Simulation summary

- WMoIrCo (space group Pmmm), +1.2% biaxial strain in the (001) plane: r²SCAN+SOC V/N 14.1 Å3/atom
- GaAl4As4Sb (space group #119): GW (G₀W₀@HSE06) computed band-gap energy 1.80 eV
- In3Ga2Al2As7 (space group #160), keeping the In3Ga2Al2Sb7 lattice: PBEsol (remark: without LO-TO splitting) top zone-centre optical mode 285 1/cm
- Cs2Li4PSb (space group #25): HSE06 formation energy per atom -0.62 eV/atom